Computed values

[r2SCAN meta-GGA] Nb14ZnLi12O42 (P1, No. 1): density = 4.73 g/cm³, energy above competing phases = 8 meV/atom, cohesive energy = 6.10 eV/atom
[r2SCAN meta-GGA] KCa3Pd8 (R3m): density = 7.36 g/cm³, energy above competing phases = -7 meV/atom, cohesive energy = 3.89 eV/atom, states at Fermi level = 0.40 per eV per atom
[r2SCAN meta-GGA] In4PdCe (Cmcm, No. 63): density = 8.21 g/cm³, energy above competing phases = -1 meV/atom, cohesive energy = 3.54 eV/atom, states at Fermi level = 0.36 per eV per atom
[r2SCAN meta-GGA] B1 YN: density = 5.82 g/cm³, energy above competing phases = -335 meV/atom, cohesive energy = 6.42 eV/atom; vs measured: density = 5.89 g/cm³ (X-ray density), cohesive energy = 1197 kJ/mol (heats of formation)